First-principles data

rev-vdW-DF2 predicts that the band of the rock of CH3 bonded to C (mixed with the rock of CH3 bonded to N; the highest in wavenumber of 3 such; 3 modes per cell) at the reacting site before the step O-H* + O-Hf(NEtMe)3* → (O)2Hf(NEtMe)2* + HNEtMe (earlier: Hf(NEtMe)4 binds at O-H and loses NEtMe as HNEtMe) on OH-terminated amorphous SiO₂ (4.1 OH nm⁻²) (A_cell = 1.5 nm²) (remark: not checked against measurements; one small patch, and a learned potential made the glass) has an infrared intensity I⊥ (per cell, field perpendicular to the surface plane) of 2.4 km/mol.
DFT-PBEsol predicts that the band of the bend of GeH bonded to three Si (2 modes per cell) at the reacting site after the step PH3(g) → PH2* + H* (at the two atoms of one dimer (bare Si and bare Ge)) on (2×1) reconstruction of clean Si(001) (A_cell = 2.4 nm²) (remark: not checked against measurements; the product may have lower forms) has an infrared intensity I⊥ (per cell, field perpendicular to the surface plane) of 0.0 km/mol.